Calculated properties

Calculations on a thin film exposing the (100) face of AgAsFLa (with a thickness of about 8 Å, orientation given in the ordered crystal's own axes) with MS0 yield a work function of 3.6 eV. With HSE06, we obtain for tetragonal Al9Hf2Sc in P4/mmm an electronic density of states near the Fermi level (within about 0.4 eV) of 0.311 states/eV per atom. With r²SCAN, we obtain for orthorhombic AsAu8Cs2P3Rb2 in C222 a calculated E_gap of 1.4 eV. Calculations on a substitutional mercury impurity at the zinc site in monoclinic zinc oxalate (ZnC2O4) in P21/c (substituted fraction x = 1/6) with mBEEF (remark: doubtful: it includes the strain energy of another functional's geometry) yield a substitutional energy of 2.9 eV. With HSEsol+SOC, we obtain for the tetragonal Br2CsF2Rb (100) surface in I4mm (10.4-Å-thick slab) (remark: doubtful: it includes the strain energy of another functional's geometry) a specific surface energy of 0.2 J/m². Calculations on monoclinic BiCaClS2 in C2/m with PBEsol (remark: without LO-TO splitting) yield a maximum zone-center phonon frequency (no LO-TO splitting) of 300 cm-1. With HSE06, we obtain for a neutral scandium monovacancy in rhombohedral InScSe2 in R-3m (28-atom host supercell) a calculated largest eigenvalue gap in the neighborhood of the Fermi level of 0.608 eV and a calculated energy gap between occupied and unoccupied states of 0.000 eV. With r²SCAN, we obtain for the (001) surface of Sc2NO in C2/c (4.4 Å film) a work function of 2.4 eV. Calculations on a free-standing 2D crystal of orthorhombic silicon monotelluride (SiTe) in Cmc21 (layer count 1) with optPBE-vdW yield an electron affinity (EA) of 4.3 eV. With r2SCAN+D3(BJ)-ATM, we obtain for a free-standing 2D crystal of triclinic Cl2NbSe2 in P-1 (layer count 1) an electron band mass of 1.38 m_e. Calculations on the (101) surface of Mn3Co7 in P4/mmm (7.2 Å film) with PBEsol (remark: not the ground state; doubtful) yield a mean nearest-neighbour distance of 2.376 angstrom, a separation of the film's two opposite outermost atomic planes of 6.628 angstrom and a minimum nearest-neighbour distance of 2.321 angstrom. Calculations on a (10-10) film of MgCd3Zn2S6 (about 12 Å thick ({11-20} on the underlying hexagonal axes), with Se for the outermost S) with HSE06 yield a valence band maximum below the vacuum level of 6.8 eV. With HSE06, we obtain for the monoclinic BeCuGaSe3 (010) surface in Cm (7.7-Å-thick slab) a mean nearest-neighbour distance of 2.258 angstrom, a separation of the film's two opposite outermost atomic planes of 6.343 angstrom and a minimum nearest-neighbour distance of 2.154 angstrom. With r2SCAN+rVV10, we obtain for Ca5MnP4 in Cm (remark: not the ground state) an electron band mass of 4.94 m_e. Calculations on a neutral Cd-on-Ge antisite in Cd2GeSe4 in I-4 (35-atom cell) with HSE06 (remark: doubtful: the run may have ended in a false, metastable or unconverged electronic or spin state) yield a calculated largest eigenvalue gap in the neighborhood of the Fermi level of 1.687 eV, a calculated energy gap between occupied and unoccupied states of 0.000 eV, a cell spin magnetic moment of 0.250 Bohr magnetons and a maximum site-projected spin moment of 0.034 Bohr magnetons. Calculations on a neutral palladium-on-aluminum antisite in hexagonal Al3PdTa2 in P63/mmc (supercell size: 36 atoms, reference: pure elements) with r²SCAN yield a formation energy E_f of 0.6 eV.